Calculated properties

At the HSE06 level, CsNaZnS2 (C2/c) shows a calculated band gap of 3.54 eV.